According to r2SCAN, hexagonal Mg2Ni12Si7 (No. 174) has a mean interband ε2 from 800 to 2500 nm of 47.
At the r2SCAN+rVV10 level, tetragonal Ba2La4As3O2 (No. 139) shows a mean interband ε2 from 800 to 2500 nm of 11.
According to r2SCAN, orthorhombic Ir5Pd (No. 65) has a mean interband ε2 from 800 to 2500 nm of 101.
At the r2SCAN level, monoclinic CuNbSe2 (No. 11) shows a mean interband ε2 from 800 to 2500 nm of 8.1.
At the r2SCAN level, orthorhombic MoIr2 (No. 62) shows a mean interband ε2 from 800 to 2500 nm of 57.
At the r2SCAN level, LuPd5As (P4/mmm) shows a mean interband ε2 from 800 to 2500 nm of 22.
At the r2SCAN level, orthorhombic UMoC2 (No. 62) shows a mean interband ε2 from 800 to 2500 nm of 38.
According to r2SCAN, Nb3O (R-3c) has a mean interband ε2 from 800 to 2500 nm of 46.
According to r2SCAN, orthorhombic Ba2PtGe (No. 38) has a mean interband ε2 from 800 to 2500 nm of 16.
At the r2SCAN level, cubic HfPdZnAl (No. 216) shows a mean interband ε2 from 800 to 2500 nm of 13.
According to r2SCAN, tetragonal Zr2Ru (No. 139) has a mean interband ε2 from 800 to 2500 nm of 34.
According to r2SCAN, hexagonal Ta2PtGa3 (No. 194) has a mean interband ε2 from 800 to 2500 nm of 38.
According to r2SCAN+rVV10, hexagonal Tm6FeSb2 (No. 189) has a mean interband ε2 from 800 to 2500 nm of 30.
According to r2SCAN, PtAu2 (P-3m1) has a mean interband ε2 from 800 to 2500 nm of 30.
According to r2SCAN, V3Ru5 (Cmmm) has a mean interband ε2 from 800 to 2500 nm of 64.
According to r2SCAN, orthorhombic ordered TiGe0.5Si1.5 (No. 20) has a mean interband ε2 from 800 to 2500 nm of 24.
At the r2SCAN level, Pd8Au2Al (C2/m) shows a mean interband ε2 from 800 to 2500 nm of 52.
At the r2SCAN level, orthorhombic ScNb2B4 (No. 71) shows a mean interband ε2 from 800 to 2500 nm of 21.
At the r2SCAN level, tetragonal Ti2PtZn2 (No. 139) shows a mean interband ε2 from 800 to 2500 nm of 33.
According to r2SCAN, monoclinic Y4GaSe2S (No. 10) has a mean interband ε2 from 800 to 2500 nm of 14.
At the r2SCAN level, tetragonal SrRu2GeP (No. 107) shows a mean interband ε2 from 800 to 2500 nm of 12.
According to r2SCAN+rVV10, tetragonal Ag2GeTe4 (No. 121) has a mean interband ε2 from 800 to 2500 nm of 16.
At the r2SCAN+rVV10 level, SnSbP (Cm) shows a mean interband ε2 from 800 to 2500 nm of 35.
According to r2SCAN, tetragonal Ti3Ir2Ga (No. 123) has a mean interband ε2 from 800 to 2500 nm of 29.
According to r2SCAN, tetragonal Y2MgRuC (No. 123) has a mean interband ε2 from 800 to 2500 nm of 23.
According to r2SCAN, tetragonal ordered Hf2Sn0.5Si0.5 (No. 124) has a mean interband ε2 from 800 to 2500 nm of 27.
According to r2SCAN, trigonal Ti3Au4Al2 (No. 164) has a mean interband ε2 from 800 to 2500 nm of 33.
According to r2SCAN, orthorhombic ScMgAgSn (No. 47) has a mean interband ε2 from 800 to 2500 nm of 21.
According to r2SCAN, orthorhombic Ca2NiSi3 (No. 69) has a mean interband ε2 from 800 to 2500 nm of 19.
At the r2SCAN level, orthorhombic Hf2NbC3 (No. 62) shows a mean interband ε2 from 800 to 2500 nm of 17.
According to r2SCAN, orthorhombic La4RuPd3 (No. 25) has a mean interband ε2 from 800 to 2500 nm of 29.
According to r2SCAN, tetragonal Ta2CrB2 (No. 127) has a mean interband ε2 from 800 to 2500 nm of 45.